Calculated properties

- Zr substituting for Hf at the (110) twin boundary in monoclinic HfO2, substituting for Hf 2.0 Å from the boundary plane, charge 0, one solute atom per 1.15 nm²: r2SCAN meta-GGA (remark: not checked against measurements) E_seg vs. substitutional solute in bulk HfO₂ (E_seg < 0: segregation favored) -0.02 eV